First-principles data

[r2SCAN] Lu2O2S (P-3m1): isochoric specific heat at 298 K = 0.253 J/(g K)
[r2SCAN] HT-clinoenstatite MgSiO3: strongest infrared line = 939 cm-1, strongest infrared line's intensity = 516 km/mol, total infrared intensity = 3393 km/mol, highest polar longitudinal frequency = 1147 cm-1
[r2SCAN+rVV10] PuSbTe (P4/nmm): formation energy = -1.1 eV per atom
[HSE06 + spin-orbit coupling] NaCa2IO6 (P21/c), holes (remark: The holes are so heavy that they may hop rather than move in bands, which the calculation assumes): Seebeck coefficient at 900 K (doping 1e+18 per cm³) = 871 μV/K, Seebeck coefficient at 900 K (doping 1e+19 per cm³) = 673 μV/K, Seebeck coefficient at 900 K (doping 1e+20 per cm³) = 475 μV/K, Seebeck coefficient at 900 K (doping 1e+21 per cm³) = 274 μV/K